DFT results

| compound | space group | functional | result |
|---|---|---|---|
| Ag2SiF7 | C2/c | r2SCAN+rVV10 | hole mass 20° off [101] 2.8 m_e; hole mass 8° off [10−1] 11 m_e; hole mass along the b-axis 12 m_e |
| Ni8SbAs2 | C2/m, no. 12 | r2SCAN meta-GGA | unscreened plasma energy of the conduction electrons 3.36 eV; minimum unscreened plasma energy over polarizations 2.87 eV; energy of the lowest plasmon mode 18.82 eV; −Re(ε)/Im(ε) at a wavelength of 633 nm 0.18; fraction of incident sunlight absorbed by an opaque specimen 42 %; visible transmittance T_vis at a film thickness of 10 nm 27 % |
| YbMgH4 | Cmc21 | r2SCAN meta-GGA | principal EFG component V_zz at the Mg site 0.70 ×10²¹ V/m²; EFG asymmetry parameter η at the Mg site 0.29; Mg quadrupolar coupling constant C_Q (absolute value) 3.36 MHz; highest NQR transition frequency for Mg 0.991 MHz |
| HfIrAl | Pnma, no. 62 | r2SCAN meta-GGA | C11 236 GPa; C12 141 GPa; C13 138 GPa; C22 272 GPa; C23 136 GPa; C33 264 GPa |